Simulation summary

Formula, Symmetry, Method, Remark, Mixing enthalpy with respect to Pm GaAlP₂ and Pm GaInP₂ [meV per atom]
monoclinic Ga₂AlInP₄, #6, HSE06, doubtful: it includes the strain energy of another functional's geometry, 10.69